DFT results

Task: estimate the HSE result for H_ad on free-standing ML SnO (remark: the defect holds the carrier little better than the perfect sheet does; an unsure charge correction; such values missed their lab check).
Answer: E(-/2-) - E$_{VBM}$ 4.53 eV, E$_{CBM}$ - E(-/2-) -0.54 eV and vacuum-aligned ε(-1/-2) -1.57 eV

Q: What does HSE give for a chlorine substitutional on oxygen ($\mathrm{Cl_{O}}$) in cubic Y$_{2}$O$_{3}$ (ground-state structure at each charge state q) (remark: not checked against measurements)?
A: The E(0/-) - E$_{VBM}$ is 5.18 eV, the pressure coefficient of ε(0/-1) − E$_{V}$ is 18 meV/GPa and the d[E$_{C}$ − ε(0/-1)]/dP is 11 meV/GPa.

Q: What does DD-RSH-CAM give for a cobalt substitutional on boron ($\mathrm{Co_{B}}$) in c-BN (remark: less sure for a partly filled d or f shell; this method missed its lab check)?
A: The E(+/0) - E$_{VBM}$ is 0.55 eV, the E$_{CBM}$ - E(+/0) is 5.99 eV, the E(0/-) - E$_{VBM}$ is 2.39 eV and the E$_{CBM}$ - E(0/-) is 4.15 eV.

Q: What does r²SCAN give for an extra Cu atom in amorphous SiOₓ with x = 1.75 (lowest-energy site per supercell, averaged over supercells) (remark: not checked against measurements; the glass is a bond-switching model; charge or spin leaves the guest in some cells; inside a band)?
A: The E(2+/+) - E$_{VBM}$ is -0.71 eV.

Q: What does HSE give for a selenium substitutional on oxygen ($\mathrm{Se_{O}}$) in anatase (TiO$_{2}$) (remark: an unsure finite-size correction; the host's gap is unsure)?
A: The E(6+/2+) - E$_{VBM}$ is 2.54 eV and the E$_{CBM}$ - E(6+/2+) is 1.14 eV.

Task: estimate the HSE result for a selenium substitutional on oxygen ($\mathrm{Se_{O}}$) in InGaZnO$_{4}$ (P2/m) (ordered cation arrangement, at the O site with 1 Ga and 3 In nearest neighbours, mean distance 2.15 Å, net magnetization 0 μB in charge state +6 and 1 μB in charge state +5, metastable structure in charge state +6) (remark: it has rearranged away from the named sites; the same atoms are lower as another defect; one charge is never the lowest (negative U); an unsure charge correction).
Answer: E(6+/5+) - E$_{VBM}$ 1.01 eV and E$_{CBM}$ - E(6+/5+) 2.01 eV

Q: What does G0W0@r²SCAN + r²SCAN relaxation energies give for molybdenum in an interstitial position ($\mathrm{Mo_{i}}$) in alpha-Al$_{2}$O$_{3}$ (remark: a lower state may be missing; less sure for a partly filled d or f shell; the host's gap may be too narrow; not converged with the cell's size; not checked against measurements)?
A: The E(+/0) - E$_{VBM}$ is 6.82 eV.

Q: What does r²SCAN give for a-In-Ga-Zn-O (In:Ga:Zn = 2:3:1) containing an O_i defect (at a site where it rests at charge 0 as a peroxide ion, with O bonded to Ga at 1.91 Å, In at 2.13 Å, and O bonded to Zn at 2.05 Å, In at 2.25 Å, In at 2.62 Å) (remark: a learned potential made the glass; not checked against measurements, and a related check on crystals missed; one site in one model)?
A: The E(0/2-) - E$_{VBM}$ is 0.42 eV.

Q: What does DD-RSH-CAM give for Co on Al's site in AlSb (F-43m) (remark: spin-orbit coupling matters here, and is left out; may be too deep; less sure for a partly filled d or f shell; this method missed its lab check)?
A: The E(0/-) - E$_{VBM}$ is 0.23 eV and the E$_{CBM}$ - E(0/-) is 1.56 eV.

Q: What does r²SCAN give for a carbon self-interstitial ($\mathrm{C_{i}}$) in 4H-SiC (N↑ − N↓ equivalent to 2 μB at q = 0 and 1 μB at q = -1, higher-lying local minimum at q = -1) (remark: the spin is unsure; this method missed its lab check)?
A: The E(0/-) - E$_{VBM}$ is 2.42 eV and the E$_{CBM}$ - E(0/-) is 0.19 eV.

Task: estimate the r²SCAN+rVV10 result for N on Si's site in free-standing monolayer MoSi2N4 (remark: such values missed their lab check).
Answer: E(0/-) - E$_{VBM}$ 0.89 eV, E$_{CBM}$ - E(0/-) 1.01 eV and vacuum-aligned ε(0/-1) -4.58 eV

Q: What does HSE give for the vacancy-vacancy pair ($\mathrm{v_{O}}$–$\mathrm{v_{O}}$) in monoclinic Ga$_{2}$O$_{3}$ (on O bonded to 3 Ga at 1.91 Å on average and O bonded to 3 Ga at 1.87 Å on average, magnetization 1 μB per cell at charge +1 and 0 μB per cell at charge 0, not the lowest-energy form at charge 0) (remark: one charge is never the lowest (negative U))?
A: The E(+/0) - E$_{VBM}$ is 3.28 eV and the E$_{CBM}$ - E(+/0) is 0.93 eV.